First-principles data

We ran DFT-r2SCAN on CaI2 in Pnnm and found that its lowest Γ-point phonon frequency excluding acoustic modes (imaginary reported as negative) is 30.89 1/cm, its mean clamped-ion dielectric constant is 3.553 and its static refractive index n(0) averaged over directions is 1.885. Experimentally, CaI2 (P-3m1) has a refractive index of 1.8 (at 410 nm). When InAlSe3 in R3c is calculated with MACE-MPA-0 (machine-learned potential), the lowest Γ-point phonon frequency excluding acoustic modes (imaginary reported as negative) is 54.20 1/cm. When CSi3 in P3m1 is calculated with GFN1-xTB (tight binding), the lowest Γ-point phonon frequency excluding acoustic modes (imaginary reported as negative) is 60.41 1/cm. We ran SevenNet-0 (machine-learned potential) on Co2PtRuSi4 in R-3m (remark: doubtful: it relaxed to a cell whose proportions differ from the given one's by over 8%) and found that its lowest Γ-point phonon frequency excluding acoustic modes (imaginary reported as negative) is 77.78 1/cm. When Hf2N in P42/mnm ((001) in-plane biaxial strain of +3.6%) is calculated with DFT-r2SCAN, the lowest Γ-point phonon frequency excluding acoustic modes (imaginary reported as negative) is -26.06 1/cm. We ran PET-OMAD-S (machine-learned potential) on InNPSc in P3m1 and found that its lowest Γ-point phonon frequency excluding acoustic modes (imaginary reported as negative) is 87.21 1/cm. We ran PBE+D3(BJ) on N2SiZn in R3m (ε_biax = +1.6% in the (0001) plane, all other strains zero) and found that its lowest Γ-point phonon frequency excluding acoustic modes (imaginary reported as negative) is 165.9 1/cm. When Mg5S3Se2 in R3m is calculated with MACE-MPA-0 (machine-learned potential), the lowest Γ-point phonon frequency excluding acoustic modes (imaginary reported as negative) is 43.33 1/cm.